Simulation summary

Task: estimate the mBEEF result for Sc2CrNi9 in P4/mmm (remark: doubtful: the run may have ended in a false, metastable or unconverged electronic or spin state).
Answer: spin polarisation near the Fermi level 18.97 %

Q: What does MS0 give for TiNbMo2O6 in R3 (at 10 GPa)?
A: The density of states within about 0.2 eV of the Fermi level is 0.253 states/eV per atom, the spin polarisation near the Fermi level is -63.32 % and the largest spin moment on one atom is 1.705 μB.